Crystal  Space group  System  Functional  Remark  Result
PtNa2S2  #71  (010) slab, 13.2 Å film  rev-vdW-DF2  -  EA 4.31 eV
In4PdCa  #11  neutral missing In atom (next to 6 In), 24-atom cell, from the pure elements  LDA  doubtful: it includes the strain energy of another functional's geometry  formation energy 1.29 eV
ordered CaAuAs0.5Sb0.5  #156  (11-20) slab, 6.8 Å film  GGA-PBEsol  -  ionization energy 4.57 eV
CdVI4  -  neutral vanadium-on-I antisite (next to 1 Cd and 2 V) in a sheet, 36-atom cell  r²SCAN  doubtful: the run may have ended in a false, metastable or unconverged electronic or spin state  ionization energy 4.93 eV
alpha′-Ag3In  Pm-3m  Ni substituting for Ag, 1 in 24  r²SCAN  -  substitution energy 0.45 eV
ZnAuY2  #123  neutral missing Au atom, 32-atom cell  LDA  -  electronic density of states near the Fermi level (within about 0.4 eV) 0.809 states/eV per atom
BiMgSr2P  #36  -  LDA  doubtful: it includes the strain energy of another functional's geometry  ΔH_mix relative to Sr2MgBi2 (Cmc21) and Sr2MgP2 (Cmc21) 6.801 meV atom⁻¹
Ni2Co3CuS8  #160  neutral Cu-on-Co antisite, 28-atom cell, from the pure elements  PET-OMat-S (machine-learned potential)  -  formation energy 1.41 eV
Mo3W4  #160  (11-20) slab, 4.4 Å film  PET-OMat-S (machine-learned potential)  -  surface energy per unit area 2.88 J/m^2
ordered Ba0.5Sr0.5CaSn  #31  -  vdW-DF3-opt1  doubtful: it includes the strain energy of another functional's geometry  ΔH_mix relative to BaCaSn (Pnma) and SrCaSn (Pnma) 3.166 meV atom⁻¹
AlTi3  #139  (100) slab, 7.9 Å film  r²SCAN  -  mean distance to the closest neighbouring atom 2.725 Å; film thickness (nucleus to nucleus) 5.906 Å; smallest interatomic separation 2.708 Å
NiSrSi2  #166  As on the Si site, 1 in 16  r²SCAN  -  lattice parameter a 3.911 Å; lattice parameter c 17.20 Å; average distance from the impurity site to the 6 nearest atoms 2.566 Å; volume change per atom 0.242 %